Simulation summary

## amorphous Ga-Zn oxide (Ga:Zn = 1:2), O atom (of a hydroxyl; neighbours Zn at 1.91 Å (which has 4 O), Zn at 2.03 Å (4 O), Zn at 2.19 Å (5 O); H at 1.027 Å; 1.03 Å from the defect) at interstitial H (charge -1; as a hydroxyl; nearest metals Zn at 2.2 Å, Zn at 2.4 Å, Zn at 2.5 Å, Zn at 2.6 Å and Zn at 2.7 Å)
HSE06 ΔSCF on r²SCAN geometries results
remark: a learned potential made the glass; metals trap two of the electrons, and in HSE06 such forms are almost never as stable as charge +1; includes a lasting rearrangement of the glass; without the cell's charged background, about 0.2 eV higher per unit of positive charge
XPS chemical shift ΔE_b of the O 1s level relative to its mean in the defect-free film: 0.51 eV

## β-Si3N4(0001) with 6.0 NH2 and 6.0 NH per nm², band of the symmetric N-C stretch of CH3 bonded to N (3 modes per cell) at the reacting site after the step N-H* + Hf(NMe2)4 → N-Hf(NMe2)3* + HNMe2, 1.5 nm² cell
PBEsol results
remark: the product may have lower forms
mean bond length ⟨r⟩ of the stretching bonds: 1.445 Å

## alpha-quartz silica, complex formed by O-site F and the O vacancy, spin state with total moment 0 μB for defect charge +3 and 1 μB for defect charge +2, metastable form of the defect at charge +2
r²SCAN results
remark: one charge is never the lowest (negative U); the pair isn't bound at some charges; an unsure charge correction; one vibration describes it poorly; from an extrapolated curve; such values missed their lab check
S (q = +2, from the q = +3 geometry): 170

## H adatom on Rh(111) precovered with 9.9 F atoms per nm², surface cell area 1.01 nm²
rev-vdW-DF2 results
Bader charge on the adsorbate (net): -0.09 e
work-function difference between the surface with and without the adsorbate: 0.07 eV
largest harmonic frequency of the adsorbed species: 1147 cm⁻¹

## zinc-blende GaAs (F-43m), Ga on As's site next to N on As's site, charge -1, spin 1/2, about C1 symmetry, nucleus: N with 4 Ga at 2.03 to 2.07 Å, part of the defect, 3.96 Å from the atom with the most spin
DD-PBE0 on HSE06 geometries results
isotropic hyperfine parameter A_iso of ¹⁴N: -0.68 MHz
axial part b of the ¹⁴N hyperfine interaction (A∥ = a_iso + 2b): -0.14 MHz
C_Q(¹⁴N): -0.57 MHz
Voronoi spin population of the atom: -0.001 electrons

## TiAl3 (I4/mmm), I trapped at a vacancy of Ti, I next to 3 Ti and 9 Al, one Al atom moved from its own site to a site of Ti, including the vacancy's formation, I taken from I2 gas, removed Ti referred to the pure element
PBEsol on rescaled r²SCAN geometries results
remark: not checked against measurements
E_sol (no ZPE): 3.86 eV
solution energy including r2SCAN zero-point energy: 3.88 eV

## N on O's site near the interface of amorphous Al2O3 on amorphous In3GaZn2O8, 0.2 Å into the amorphous Al2O3 from interface 1, at a site bonded to 3 Al
HSE06 results
remark: one site in one model
integrated spin density in charge state +1: 0.00 μB
shortest bond distance from the N atom, to a neighbouring O, charge state +1: 1.561 Å
intrinsic atomic orbital (IAO) partial charge of N in charge state +1: -0.68 e

## gas-phase abstraction Rh(EtCp)(chd) + Br → Rh(cyclo[C(CH2CH2)CHCHCHCH])(chd) + HBr, chd: 1,3-cyclohexadiene
r²SCAN-D4//ωB97X-D3(BJ) results
remark: the same calculation in ωB97M-V missed its lab check on transition metals' reaction enthalpies
heat of reaction ΔH at 298 K: 34.9 kJ/mol

## the aqueous cleavage of the Si-O bond of Si(OSi(OH)3)2(OH)-OSi(OH)3 (a cluster model of SiO2) by water (helped by H3PO4), 3 further explicit waters, etchant at 1 mol/L, associative path
r²SCAN-D4/SMD//B3LYP-D4 results
remark: this method missed its lab check
Gibbs free energy of the reactant complex relative to the separated reactants at 25 °C: -2.6 kJ/mol
free energy of the Si–O bond-forming transition state TS1 relative to the isolated reactants at 25 °C: 57.2 kJ/mol
ΔG(INT1, adduct) at 25 °C relative to separated reactants: 54.4 kJ/mol
Gibbs energy ΔG of the 2nd intermediate (addition complex) relative to the infinitely separated reactants at 25 °C: 60.7 kJ/mol
Gibbs free energy of TS3 (Si-O bond cleavage) relative to the separated reactants at 25 °C: 70.8 kJ/mol
product-complex free energy at 25 °C, referenced to the free reactants: 17.1 kJ/mol

## amorphous In-Ga oxide (In:Ga = 1:2), O atom (bonded to 3 Ga; 3.33 Å from the defect) at an O vacancy (charge +2; the missing O was bonded to 1 In and 2 Ga; nearest metals Ga at 2.0 Å, Ga at 2.1 Å, In at 2.2 Å, Ga at 3.3 Å and Ga at 3.5 Å)
HSE06 on r²SCAN geometries results
remark: such values missed their lab check; a learned potential made the glass
electric quadrupole coupling constant C_Q of the O-17 nucleus: 6.20 MHz

## aqueous conversion of [Ce(C8H4O4)(H2O)8]⁺ (tricapped trigonal prismatic, doublet, ligand bound by 1 carboxyl O) to [Ce(C8H4O4)(H2O)6]⁺ (square antiprismatic, doublet, ligand bound by 2 carboxyl O), balanced by liquid water; ligand, in any protonation state: phthalate
LC-ωPBE-D3(BJ)/SMD//B3LYP-D4 with no outer waters results
remark: not checked against measurements
standard Gibbs free energy change at 25 °C: -23.1 kJ/mol

## conversion of the ring species cyclo[C(CH2CH3)(SiI)CHCHCHCH]* to cyclo[C(CH2CH3)(Si)CHCHCHCH]* with release of I* onto Co/Si-terminated CoSi2(110)
r²SCAN+rVV10//rev-vdW-DF2 results
remark: not checked against measurements
reaction energy with each species adsorbed separately: -0.42 eV